formula & case & theory & remark & result \\
\hline
reaction Ir(hfac)* → Ir* + hfac* on Ir(111) & hfac: hexafluoroacetylacetonate & RPBE//rev-vdW-DF2 & the barrier may be too low, as DFT didn't follow the whole path; DFT didn't follow the whole path & reaction barrier measured from the adsorbed reactant 2.05 eV \\
elementary step W(OH)Cl₄* + * → WCl₄* + OH* on W(110) & - & r²SCAN+rVV10//rev-vdW-DF2 & the same calculation in rev-vdW-DF2 missed its lab check & reaction barrier measured from the adsorbed reactant 0.14 eV \\
H-transfer step from adsorbed CH₃CNHCH to the Ru(10-15) surface, CH₃CNHCH* → CH₃CNHC* + H* & - & r²SCAN+rVV10//rev-vdW-DF2 & the same calculation in rev-vdW-DF2 missed its lab check & reaction barrier measured from the adsorbed reactant 0.42 eV \\
the reaction MoO2(CH3C(O)CC(CH3)O)(acac)* → MoO2(acac)* + CH3C(O)CC(CH3)O* on Mo(110) & acac: acetylacetonate & optB88-vdW//rev-vdW-DF2 & the same calculation in rev-vdW-DF2 missed its lab check; close to its periodic image, so may depend on the cell's size; the barrier may be too low, as DFT didn't follow the whole path; the barrier may be far too high, as the path may not begin at the reactant's lowest pose & reaction barrier measured from the adsorbed reactant 0.63 eV \\
the reaction SiH2F2* → SiH2F* + F* on Mo/Si-terminated tetragonal MoSi2(110) & - & rev-vdW-DF2 & this method missed its lab check; it probably has a faster way to split & reaction barrier measured from the adsorbed reactant 0.78 eV; TS energy vs. gas-phase reactant -0.47 eV \\
decomposition of adsorbed SiHN(C(CH₃)(NCH(CH₃)₂))(CH(CH₃)₂) to adsorbed SiN(C(CH₃)(NCH(CH₃)₂))(CH(CH₃)₂) and an adsorbed hydrogen atom on the silicon-terminated (111) surface of CoSi₂ & - & RPBE//rev-vdW-DF2 & - & reaction barrier measured from the adsorbed reactant 0.53 eV \\
the reaction cyclo[CH2CH2CH2CH2CH2]* → cyclo[CH2CH2CH2CH2CH]* + H* on Si-terminated Mo3Si(110) & - & rev-vdW-DF2 & this method missed its lab check; the barrier may be too low, as DFT didn't follow the whole path & reaction barrier measured from the adsorbed reactant 1.06 eV; TS energy vs. gas-phase reactant 0.58 eV \\
(CH₃)₂NNH₂* dissociation into N(CH₃)₂* and NH₂* on the N/Ti-terminated TiN(100) surface & - & r²SCAN+rVV10//rev-vdW-DF2 & the same calculation in rev-vdW-DF2 missed its lab check & reaction barrier measured from the adsorbed reactant 0.46 eV; TS energy vs. gas-phase reactant -0.84 eV \\
the reaction CH3CH* → CH3C* + H* on Rh(211) & - & rev-vdW-DF2 & this method missed its lab check & reaction barrier measured from the adsorbed reactant 0.19 eV \\
reaction Ta(N(CH3)2)5* → Ta(CH3NCH2)(N(CH3)2)4* + H* on Al-terminated Al3Ta(110) & - & r²SCAN+rVV10//rev-vdW-DF2 & the same calculation in rev-vdW-DF2 missed its lab check; the barrier may be too low, as DFT didn't follow the whole path & reaction barrier measured from the adsorbed reactant 1.19 eV; TS energy vs. gas-phase reactant 0.31 eV \\
the reaction TaH2Cp2* → TaHCp2* + H* on Si-terminated TaSi2(10-12) & - & optB88-vdW//rev-vdW-DF2 & the same calculation in rev-vdW-DF2 missed its lab check; the barrier may be too low, as DFT didn't follow the whole path; the barrier may be far too high, as the path may not begin at the reactant's lowest pose & reaction barrier measured from the adsorbed reactant 0.83 eV \\
reaction Al(N(CH3)2)2(Cp)* → Al(N(CH3)2)(Cp)* + N(CH3)2* on Al-terminated θ-CuAl2(001) & - & optB88-vdW//rev-vdW-DF2 & the same calculation in rev-vdW-DF2 missed its lab check & reaction barrier measured from the adsorbed reactant 0.64 eV; TS energy vs. gas-phase reactant -2.10 eV \\
reaction TiI* → Ti* + I* on Si/Ti-terminated C54-TiSi2(131) (axes a < b < c) & - & rev-vdW-DF2 & this method missed its lab check & reaction barrier measured from the adsorbed reactant 0.69 eV \\
O-transfer step from adsorbed CC(O)O to the Cu(111) surface, CC(O)O* → CCO* + O* & - & RPBE//rev-vdW-DF2 & - & reaction barrier measured from the adsorbed reactant 0.51 eV \\
Al(CH₃)₂ClI* dissociation into Al(CH₃)ClI* and CH₃* on the Al/Sc-terminated Al₃Sc(111) surface & - & rev-vdW-DF2 & this method missed its lab check; a lower path, on which other bonds change too, may exist; the saddle is mainly another motion than the bond's breaking & reaction barrier measured from the adsorbed reactant 1.03 eV \\
loss of one Cl atom from adsorbed AlHCl to the surface, forming AlH* and Cl*, on Al-terminated Al₃Ti(110) & - & optB88-vdW//rev-vdW-DF2 & the same calculation in rev-vdW-DF2 missed its lab check & reaction barrier measured from the adsorbed reactant 0.30 eV \\